First-principles data

Formula  Symmetry  Case  Theory  Calculated Eg [eV]
AuNi5Sn6  R-3  biaxially strained by -2.25% in the (0001) plane  r2SCAN+SOC  0.00